Calculated properties

Ti3NbMn4 intermetallic (#47), +4.5% shear, axes [010] and [100]; PET-OMat-S (machine-learned potential); E_strained − E_unstrained: 4.335 meV/atom; shearing stress: 2.276 GPa